First-principles data

Compound; Space group; System; Theory; Remark; Result
rhombohedral AgZnIn₂; R3̄m; biaxially strained by +2.4% in the (0001) plane; DFT (LDA); -; N(E) within ~0.2 eV of EF 0.331 states/eV per atom
Ni4P2O9; Pnma; -; DFT-PBEsol; "doubtful; without LO-TO splitting"; highest optical phonon frequency at Γ 1199 1/cm
monoclinic ordered Hf₀.₅Ti₀.₅Si₀.₅Ge₀.₅; P2₁/m; -; DFT-PBEsol; -; mean atomic volume 16.2 A^3/atom
monoclinic Mg₂CdI₆; C2/m; pressure: 4 GPa; rev-vdW-DF2; -; mean atomic volume 30.3 A^3/atom
monoclinic ordered PbMg₀.₅Zn₀.₅Se₂; Pm; -; MS2; doubtful: it includes the strain energy of another functional's geometry; formation energy per atom -0.63 eV atom⁻¹
monoclinic SrPbHgO₂Cl₂; Cm; -; DFT-r2SCAN; -; "harmonic average of the effective mass of holes over crystal directions 2.240 m₀; Hill shear modulus 15.96 GPa; isotropic Young's modulus in the Voigt–Reuss–Hill (VRH) scheme 42.60 GPa; Poisson's ratio (Hill) 0.334; longitudinal acoustic velocity (polycrystalline average) 3.157 km s⁻¹"
monoclinic Rb₂SrSn₂S₄; C2/m; biaxially strained by +2% in the (001) plane; PET-OMAD-S (machine-learned potential); -; mean atomic volume 30.3 A^3/atom
orthorhombic Pt₂Al; Pmma; biaxially strained by +3% in the (001) plane; DFT-HSE06; -; calculated Eg 0.00 eV